First-principles data

crystal; symmetry; system; method; result
pentamolybdenum trisilicide; #15; Li substitutional on Si (next to 8 Mo and 2 Si), 1/12 substitution; r2SCAN; "unit-cell edge length a 10.81 Å; b lattice parameter 9.642 Å; length of lattice vector c 4.884 Å; ⟨d⟩ from the doped site to its 10 NNs 2.566 Å; volume change per atom -0.165 %"
YPtZnAl2; I4mm; -; r²SCAN+SOC; formation energy from the elements -0.84 eV per atom